Simulation summary

Q: What does r²SCAN+rVV10 give for NO adsorbed on amorphous InGaZnO4 with 6.9 OH per nm² (coverage 0.86 per nm², intact) (remark: one small patch, and a learned potential made the glass; the surface is metastable, as it has a lower form)?
A: The minimum nonbonded N(ads)···Ga(surf) distance is 2.79 Å and the largest N-O bond length change upon adsorption is 0.007 Å.